Calculated properties

The band of the Mo-O stretch of OH bonded to Mo (mixed with the torsion of OH bonded to Mo; 2 modes per cell) at the reacting site after the step O-MoOCl3* + H2O → O-MoOCl2(OH)* + HCl (earlier: MoOCl4 binds at O-H and loses Cl as HCl) on hydroxylated α-cristobalite SiO<sub>2</sub>(101) (single silanols, 4.9 OH/nm²) (1.6 nm² supercell) was studied in r2SCAN+rVV10 (remark: such values missed their lab check in r2SCAN+rVV10; the product may have lower forms; less sure, as it couples to atoms that were held), where its harmonic band position averaged over modes with intensities as weights equals 762 cm-1.